Computed values

At the PBEsol level, the Pd2Sn (10-10) surface (P-62m, hexagonal) (6.4 Å film) shows a surface formation energy of 1.44 J m⁻². At the r2SCAN level, the Ba5P4 (001) surface (Cmce, orthorhombic) (12.5 Å film) shows a surface formation energy of 0.44 J m⁻². At the LDA level, the Ba2Ag2CoO2Se2 (100) surface (I4/mmm, tetragonal) (6.0 Å film) (remark: doubtful: it includes the strain energy of another functional's geometry) shows a surface formation energy of 1.11 J m⁻². At the PBEsol level, the MgCd3Se3Te (11-20) surface (P3m1, trigonal) (4.4 Å film) shows a surface formation energy of 0.28 J m⁻². At the HISS level, the Sc3Ru2Al (101) surface (P4/mmm, tetragonal) (9.2 Å film) (remark: doubtful: it includes the strain energy of another functional's geometry) shows a surface formation energy of 2.20 J m⁻². According to HSE06, the Au4Al (001) surface (I4/m, tetragonal) (9.5 Å film) (remark: doubtful: it includes the strain energy of another functional's geometry) has a surface formation energy of 1.20 J m⁻². According to vdW-DF2, the Sr2Pt2In (010) surface (C2/c, monoclinic) (8.9 Å film) (remark: doubtful: it includes the strain energy of another functional's geometry) has a surface formation energy of 0.99 J m⁻². According to vdW-DF3-opt2, the (100) surface of CaZn2Si2 (I4/mmm) (4.2 Å film) (remark: doubtful: it includes the strain energy of another functional's geometry) has a surface formation energy of 1.05 J m⁻². At the HSE06 level, the (100) surface of NiAsS (Pca21) (8.4 Å film) (remark: doubtful: it includes the strain energy of another functional's geometry) shows a surface formation energy of 0.32 J m⁻². According to PBEsol, the TlSe-type InGaSe2 (100) surface (I4/mcm, tetragonal) (12.1 Å film) has a surface formation energy of 0.18 J m⁻². According to r2SCAN, the Sr2RuGa3 (10-10) surface (P6_3/mmc, hexagonal) (5.0 Å film) has a surface formation energy of 0.69 J m⁻². At the r²SCAN+SOC level, the Hf2Zn2Ga (110) surface (Cmmm, orthorhombic) (8.0 Å film) shows a surface formation energy of 2.13 J m⁻².